## Ti8Ir2AgAu in I4/mmm, #139
r2SCAN results
formation energy per atom: -0.5 eV/atom

## W3MoS7Se in Pm, #6, neutral Se self-interstitial (Se_i), 24 atoms per supercell, pure elements as reference
PBEsol results
remark: doubtful: it includes the strain energy of another functional's geometry
formation energy: 2.6 eV

## Sn4Sb2Te5Se3 in P1
PBEsol results
electronic density of states near the Fermi level (within about 0.4 eV): 0.358 states/eV per atom
E_mix (ref. Sn2SbSe4 and Sn2SbTe4, both Fdd2): 11.58 meV per atom

## Sr2MnReSi2 in P-4m2, #115
r2SCAN results
net magnetization: 0.5 μB per atom

## K2MnHgCl6(1 1 0) surface in P-1, #2, slab thickness = 3.6 Å
r2SCAN results
remark: not the ground state
ionization potential: 5.3 eV

## Sr2Ni3 in P-3m1, #164
PBEsol results
elastic stiffness constant C33: 50.70 GPa
elastic stiffness constant C44: 5.15 GPa
Voigt-Reuss-Hill Poisson ratio ν_VRH: 0.298

## Ta2NbO6 in P42/mnm, #136
PBEsol results
electronic density of states near the Fermi level (within about 0.4 eV): 0.306 states/eV per atom
G_VRH: 108.9 GPa
Hill Young's modulus E_H: 286.2 GPa
elastic stiffness constant C11: 342.9 GPa
elastic stiffness constant C12: 259.6 GPa
elastic stiffness constant C13: 167.2 GPa

## V2WMoS8 in P-6m2, #187, neutral Li at an interstitial site (Li_i), supercell size: 36 atoms
optPBE-vdW results
electronic density of states near the Fermi level (within about 0.4 eV): 0.325 states/eV per atom
spin polarization near the Fermi level: -12.06 %
cell spin magnetic moment: 2.43 Bohr magnetons
largest atomic spin magnetic moment: 0.698 Bohr magnetons

## K2SrZn2S4 in C2/m, #12
SevenNet-0+D3(BJ) (machine-learned potential) results
mean atomic volume: 25 A^3/atom

## RuPtNi2Al2 in P4mm, #99
r2SCAN results
theoretical energy gap: 0.0 eV

## Ru2NiB2 in P4/mbm, #127, neutral H at an interstitial site (H_i), supercell size: 40 atoms
rev-vdW-DF2 results
electronic density of states near the Fermi level (within about 0.4 eV): 0.638 states/eV per atom

## Zr2Ta3Ge4 in P21/c, #14, substitutional Nb impurity at the Ta site (Nb_Ta) (14-fold site), 1/12 substitution
SOGGA results
remark: doubtful: it includes the strain energy of another functional's geometry
energy of substitution: -0.2 eV

## La6CN2O3 in C2/m, #12
SCAN+rVV10 results
remark: doubtful: it includes the strain energy of another functional's geometry
formation energy per atom: -2.3 eV/atom

## Cs2MoOBr5 in I4mm, #107, substitutional S impurity at the O site (S_O), 1/4 substitution
PBEsol results
energy of substitution: 2.3 eV

## RbLi2F3(1 0 0) surface in I4/mmm, #139, slab thickness = 5.8 Å
r2SCAN results
E_vac − E_CBM: 0.6 eV

## Zr2Pd2InSb in I-42d
HSE06 results
mean atomic volume: 21 A^3/atom